Simulation summary

Within DFT (PBEsol), the band of the symmetric C-H stretch of CH3 bonded to N (2 modes per cell) at the reacting site before the step O-Hf(C5H5)(NMe2)(OH)* + H2O → O-Hf(C5H5)(OH)2* + HNMe2 (earlier: HfCp(NMe2)3 binds at O-H and loses NMe2 as HNMe2, then H2O replaces the grafted group's NMe2 with OH, releasing HNMe2) on low-cristobalite SiO$_{2}$(101) (single-silanol coverage: 4.9 nm⁻²) (1.6 nm² supercell) is found to have an average bond length for the stretching mode of 1.111 Å.